## Mg2NiBr6 in C2/m, atomically thin sheet, 1 layer
LDA results
electron affinity χ: 5.91 eV